{"formula": "4H-SiC", "case": "defect pair of a vanadium dopant on a Si site and a Ga dopant on a Si site, at the h site of Si and the k site of Si, spin moment 0 μB in charge state 0 and 1 μB in charge state -1", "xc": "HISS", "remark": "such barriers missed their lab check, and real ones can be far lower", "E_b,n (classical, CC diagram, q = 0 before capture) [eV]": 1.98, "Marcus barrier for electron capture in charge state 0 [eV]": 1.99, "classical hole capture barrier at charge -1 from the configuration coordinate diagram [eV]": 0.89, "E_b (Marcus), hole capture, q = -1 [eV]": 0.77}